Simulation summary

Task: estimate the GFN1-xTB (tight binding) result for GaAl2PAs2 (space group P3m1).
Answer: volume per atom 22.1 Å3/atom